We ran r2SCAN+U on MgMo2O10P2 (space group P-1, #2) and found that its rms vibrational amplitude of P in the a direction at 298 K is 0.058 Å, its √⟨u_b²⟩ of P at 298 K is 0.062 Å, its root-mean-square displacement of phosphorus along the c axis at 298 K is 0.062 Å, its rms vibrational amplitude of O in the a direction at 298 K is 0.086 Å, its √⟨u_b²⟩ of O at 298 K is 0.084 Å and its root-mean-square displacement of oxygen along the c axis at 298 K is 0.086 Å.
We ran r2SCAN+U on As2CeMnO8 (space group I-4m2, #119) and found that its root-mean-square displacement of oxygen along the c axis at 298 K is 0.096 Å and its rms thermal displacement of O atoms normal to the c axis at 298 K is 0.112 Å.
When Zr3Pt4Sb4 (space group I-42m) is calculated with r2SCAN, the root-mean-square displacement of zirconium along the c axis at 298 K is 0.066 Å, the rms thermal displacement of Zr atoms normal to the c axis at 298 K is 0.065 Å, the root-mean-square displacement of platinum along the c axis at 298 K is 0.071 Å, the rms thermal displacement of Pt atoms normal to the c axis at 298 K is 0.070 Å, the root-mean-square displacement of antimony along the c axis at 298 K is 0.071 Å and the rms thermal displacement of Sb atoms normal to the c axis at 298 K is 0.072 Å.
When BaI2·2H2O (space group C2/c, #15) is calculated with r2SCAN, the rms vibrational amplitude of H in the a direction at 298 K is 0.213 Å, the √⟨u_b²⟩ of H at 298 K is 0.213 Å, the root-mean-square displacement of hydrogen along the c axis at 298 K is 0.233 Å, the rms vibrational amplitude of I in the a direction at 298 K is 0.143 Å, the √⟨u_b²⟩ of I at 298 K is 0.146 Å and the root-mean-square displacement of iodine along the c axis at 298 K is 0.164 Å.
When Sr4NF5 (space group Immm) is calculated with r2SCAN, the rms vibrational amplitude of Sr in the a direction at 298 K is 0.084 Å, the √⟨u_b²⟩ of Sr at 298 K is 0.087 Å, the root-mean-square displacement of strontium along the c axis at 298 K is 0.094 Å, the rms vibrational amplitude of N in the a direction at 298 K is 0.083 Å, the √⟨u_b²⟩ of N at 298 K is 0.088 Å and the root-mean-square displacement of nitrogen along the c axis at 298 K is 0.106 Å.
When Na3O4Ru (space group C2/m, #12) is calculated with r2SCAN, the rms vibrational amplitude of Na in the a direction at 298 K is 0.126 Å, the √⟨u_b²⟩ of Na at 298 K is 0.106 Å, the root-mean-square displacement of sodium along the c axis at 298 K is 0.125 Å, the rms vibrational amplitude of Ru in the a direction at 298 K is 0.062 Å, the √⟨u_b²⟩ of Ru at 298 K is 0.062 Å and the root-mean-square displacement of ruthenium along the c axis at 298 K is 0.067 Å.
We ran r2SCAN on F5OSn2 (space group C2/m, #12) and found that its rms vibrational amplitude of F in the a direction at 298 K is 0.128 Å, its √⟨u_b²⟩ of F at 298 K is 0.145 Å and its root-mean-square displacement of fluorine along the c axis at 298 K is 0.133 Å.
We ran r2SCAN on AlInN2 (space group Pna2_1, #33) and found that its rms vibrational amplitude of In in the a direction at 298 K is 0.064 Å, its √⟨u_b²⟩ of In at 298 K is 0.064 Å, its root-mean-square displacement of indium along the c axis at 298 K is 0.066 Å, its rms vibrational amplitude of Al in the a direction at 298 K is 0.060 Å, its √⟨u_b²⟩ of Al at 298 K is 0.059 Å and its root-mean-square displacement of aluminum along the c axis at 298 K is 0.061 Å.
When BaO6Si2Sn (space group Cmcm, #63) is calculated with r2SCAN, the rms vibrational amplitude of Si in the a direction at 298 K is 0.072 Å, the √⟨u_b²⟩ of Si at 298 K is 0.075 Å, the root-mean-square displacement of silicon along the c axis at 298 K is 0.067 Å, the rms vibrational amplitude of O in the a direction at 298 K is 0.100 Å, the √⟨u_b²⟩ of O at 298 K is 0.102 Å and the root-mean-square displacement of oxygen along the c axis at 298 K is 0.101 Å.
When LiTaF6 (space group R-3) is calculated with r2SCAN, the root-mean-square displacement of lithium along the c axis at 298 K is 0.134 Å, the rms thermal displacement of Li atoms normal to the c axis at 298 K is 0.142 Å, the root-mean-square displacement of tantalum along the c axis at 298 K is 0.099 Å, the rms thermal displacement of Ta atoms normal to the c axis at 298 K is 0.108 Å, the root-mean-square displacement of fluorine along the c axis at 298 K is 0.142 Å and the rms thermal displacement of F atoms normal to the c axis at 298 K is 0.147 Å.
We ran r2SCAN+U on AgCrO2 (space group P2/c, #13) and found that its rms vibrational amplitude of O in the a direction at 298 K is 0.072 Å, its √⟨u_b²⟩ of O at 298 K is 0.072 Å and its root-mean-square displacement of oxygen along the c axis at 298 K is 0.072 Å.
We ran r2SCAN on C4N4PtRb2 (space group Imma, #74) and found that its rms vibrational amplitude of C in the a direction at 298 K is 0.193 Å, its √⟨u_b²⟩ of C at 298 K is 0.151 Å, its root-mean-square displacement of carbon along the c axis at 298 K is 0.158 Å, its rms vibrational amplitude of N in the a direction at 298 K is 0.225 Å, its √⟨u_b²⟩ of N at 298 K is 0.184 Å and its root-mean-square displacement of nitrogen along the c axis at 298 K is 0.194 Å.
When thortveitite-type O7Si2Y2 is calculated with r2SCAN, the rms vibrational amplitude of Y in the a direction at 298 K is 0.063 Å, the √⟨u_b²⟩ of Y at 298 K is 0.066 Å, the root-mean-square displacement of yttrium along the c axis at 298 K is 0.077 Å, the rms vibrational amplitude of Si in the a direction at 298 K is 0.060 Å, the √⟨u_b²⟩ of Si at 298 K is 0.071 Å and the root-mean-square displacement of silicon along the c axis at 298 K is 0.061 Å.
We ran r2SCAN on FeH8Mg2Sr (space group P-3m1, #164) and found that its root-mean-square displacement of hydrogen along the c axis at 298 K is 0.148 Å and its rms thermal displacement of H atoms normal to the c axis at 298 K is 0.155 Å.
We ran r2SCAN on Li2TaNbO6 (space group R3) and found that its root-mean-square displacement of oxygen along the c axis at 298 K is 0.080 Å and its rms thermal displacement of O atoms normal to the c axis at 298 K is 0.077 Å.
When FePdSbO6 (space group P-31c) is calculated with r2SCAN+U, the root-mean-square displacement of iron along the c axis at 298 K is 0.065 Å, the rms thermal displacement of Fe atoms normal to the c axis at 298 K is 0.065 Å, the root-mean-square displacement of palladium along the c axis at 298 K is 0.055 Å, the rms thermal displacement of Pd atoms normal to the c axis at 298 K is 0.047 Å, the root-mean-square displacement of antimony along the c axis at 298 K is 0.061 Å and the rms thermal displacement of Sb atoms normal to the c axis at 298 K is 0.049 Å.